First-principles data

When tetragonal AgZn2AlTe4 (#121) is calculated with PET-OMat-S (machine-learned potential) (remark: without LO-TO splitting), the highest-frequency Γ mode without LO–TO splitting is 300 cm^-1. When orthorhombic Sn3Si6C (#44) ((001) plane strained biaxially by +2%) is calculated with GGA-PBEsol (remark: without LO-TO splitting), the highest-frequency Γ mode without LO–TO splitting is 467 cm^-1. When tetragonal FeAlGe (#129) (+6.75% [110]/[001] shear strain) is calculated with HSE (remark: without LO-TO splitting), the highest-frequency Γ mode without LO–TO splitting is 375 cm^-1. We ran PET-OMat-S (machine-learned potential) on tetragonal FeCu2Ga4 (#139) (constrained to the FeCu2Al4 lattice) (remark: without LO-TO splitting) and found that its highest-frequency Γ mode without LO–TO splitting is 285 cm^-1. We ran Stillinger-Weber (force field) on Cd2ZnS2Te (I-4m2) (remark: without LO-TO splitting) and found that its highest-frequency Γ mode without LO–TO splitting is 422 cm^-1. When As2Se3 (P-3m1) is calculated with rev-vdW-DF2 (remark: without LO-TO splitting), the highest-frequency Γ mode without LO–TO splitting is 250 cm^-1. When LaZnSi (P63/mmc) is calculated with PET-OMat-S (machine-learned potential) (remark: without LO-TO splitting), the highest-frequency Γ mode without LO–TO splitting is 316 cm^-1. We ran r²SCAN+D3(BJ)-ATM on tetragonal Ba3Hf2O7 (#139) ((100) plane strained biaxially by +1.5%) (remark: without LO-TO splitting) and found that its highest-frequency Γ mode without LO–TO splitting is 647 cm^-1. We ran GGA-PBEsol on SrNi2In2 (I4/mmm) (remark: without LO-TO splitting) and found that its highest-frequency Γ mode without LO–TO splitting is 228 cm^-1. When orthorhombic Y2Co2Cu (#71) (constrained to the Y2Ir2Cu lattice) is calculated with GGA-PBEsol (remark: without LO-TO splitting), the highest-frequency Γ mode without LO–TO splitting is 193 cm^-1. We ran GGA-PBEsol on tetragonal LiNaMoS4 (#82) (remark: without LO-TO splitting) and found that its highest-frequency Γ mode without LO–TO splitting is 475 cm^-1. When cubic MgLa3O (#221) is calculated with WC (remark: without LO-TO splitting), the highest-frequency Γ mode without LO–TO splitting is 343 cm^-1. We ran SevenNet-l3i5 (machine-learned potential) on tetragonal Fe3CoMn2 (#123) (external pressure of 2.5 GPa) (remark: without LO-TO splitting) and found that its highest-frequency Γ mode without LO–TO splitting is 411 cm^-1. We ran r²SCAN on monoclinic CsVSe2 (#15) (remark: without LO-TO splitting) and found that its highest-frequency Γ mode without LO–TO splitting is 352 cm^-1. When cubic Ni3Pb (#221) is calculated with r²SCAN (remark: without LO-TO splitting), the highest-frequency Γ mode without LO–TO splitting is 228 cm^-1. When tetragonal Ti4Ni4In2SbAs (#82) is calculated with HSE (remark: without LO-TO splitting), the highest-frequency Γ mode without LO–TO splitting is 292 cm^-1. When MgRhZn (I4mm) is calculated with PET-OMAD-S (machine-learned potential) (remark: without LO-TO splitting), the highest-frequency Γ mode without LO–TO splitting is 297 cm^-1. When SnZnS2 (R-3m) is calculated with r²SCAN (remark: without LO-TO splitting), the highest-frequency Γ mode without LO–TO splitting is 261 cm^-1. We ran rVV10 on trigonal Ti3SSe3Te2 (#156) (remark: without LO-TO splitting) and found that its highest-frequency Γ mode without LO–TO splitting is 315 cm^-1. We ran GGA-PBEsol on NaAgYInI6 (R3) (-2% biaxial strain in the (0001) plane) (remark: without LO-TO splitting) and found that its highest-frequency Γ mode without LO–TO splitting is 164 cm^-1. When monoclinic Rb3NaAuICl2 (#6) (+1.5% [100]/[010] shear strain) is calculated with HSE (remark: without LO-TO splitting), the highest-frequency Γ mode without LO–TO splitting is 142 cm^-1. We ran r²SCAN on Sc2InAl2N5 (C2/m) (+2% biaxial strain in the (001) plane, other dimensions held) (remark: without LO-TO splitting) and found that its highest-frequency Γ mode without LO–TO splitting is 717 cm^-1. We ran PET-OMat-S (machine-learned potential) on orthorhombic WMoIrAl (#47) (remark: without LO-TO splitting) and found that its highest-frequency Γ mode without LO–TO splitting is 332 cm^-1. We ran PET-OMat-S (machine-learned potential) on tetragonal ordered Sn0.5Si0.5S2 (#82) (remark: without LO-TO splitting) and found that its highest-frequency Γ mode without LO–TO splitting is 510 cm^-1.